DFT results

titanium disilicide in Fddd, orthorhombic, molybdenum atoms randomly occupying titanium lattice sites, Ti-site fraction 19%, overall site fraction 6.2/100 by PBEsol -> density of states at the Fermi level 0.24 states/(eV atom)
iridium in Fm-3m, cubic, molybdenum atoms randomly occupying iridium lattice sites, 12.0 defects per 100 lattice sites by PBEsol -> density of states at the Fermi level 0.83 states/(eV atom)
copper dialuminide in I4/mcm, tetragonal, argon atoms randomly occupying aluminum lattice sites, Al-site fraction 9%, overall site fraction 6.2/100 by PBEsol (remark: the lattice partly rebuilt itself on relaxing; a cell changed shape, which a film might not allow; not fully relaxed) -> density of states at the Fermi level 0.32 states/(eV atom)
TaN in Fm-3m, free-standing 0.78 nm thick (110) film, 5 atomic layers by RPBE on rescaled r²SCAN geometries -> density of states at the Fermi level 0.451 states/(eV atom)